Computed values

formula & space group & case & method & remark & result & experiment \\
\hline
AgInC$_{4}$N$_{4}$ & P$\bar{4}$3m, no. 215 & at 1.5 GPa & HSE06 hybrid DFT & - & computed E$_{g}$^dir 5.715 eV & - \\
Rb2LuScS4 & P2/m & - & optB88-vdW & - & computed E$_{g}$^dir 1.875 eV & - \\
MgO & Fm-3m & +2% uniaxial strain along [001] & AM05 & - & computed E$_{g}$^dir 4.692 eV & unstrained MgO (Fm-3m): band gap 7.6 eV \\
InGa$_{2}$P$_{3}$ & I$\bar{4}$m2, no. 119 & at 2 GPa & HSE06 hybrid DFT & - & computed E$_{g}$^dir 2.184 eV & - \\
GeSi3 & Pmn21 & - & ωB97X & - & computed E$_{g}$^dir 5.402 eV & - \\
Ti$_{3}$N$_{4}$ & R$\bar{3}$m, no. 166 & on the lattice of Zr3N4 & mTASK & doubtful: the gap is so narrow that the bands may be crossed or inverted & computed E$_{g}$^dir 0.705 eV & - \\
Cd$_{2}$SiTe$_{4}$ & I$\bar{4}$2m, no. 121 & - & GGA-PBEsol & - & computed E$_{g}$^dir 1.534 eV & - \\
Mg$_{2}$TiO$_{4}$ & Pbam, no. 55 & - & HSE06 hybrid DFT & - & computed E$_{g}$^dir 4.262 eV & - \\
NaSrTeI & R3m, no. 160 & on the lattice of NaCaTeI & PBEsol0 & - & computed E$_{g}$^dir 4.009 eV & - \\
Sr$_{2}$AlAsO$_{6}$ & Fm$\bar{3}$m, no. 225 & - & SCAN0 & - & computed E$_{g}$^dir 4.774 eV & - \\
CaBi$_{2}$SnO$_{6}$ & R3, no. 146 & at 6 GPa & HSE06 hybrid DFT & - & computed E$_{g}$^dir 4.274 eV & - \\
ordered Ga$_{0.8}$Al$_{0.2}$P$_{0.4}$As$_{0.6}$ & R3m, no. 160 & -1.5% biaxial strain in the (0001) plane & HSE06 hybrid DFT & - & computed E$_{g}$^dir 2.009 eV; strain energy 5.847 meV/atom; ⟨σ$_{∥}$⟩ (tension positive) -2.919 GPa & - \\